Computed values

formula; symmetry; theory; remark; energy of mixing from TaGa3 and TaAg3 in the I4/mmm structure [meV/atom]
Ta2GaAg5; #115; DFT-LDA; doubtful: it includes the strain energy of another functional's geometry; 23.48
Ta2Ga3Ag3; #115; DFT-LDA; doubtful: it includes the strain energy of another functional's geometry; 144.6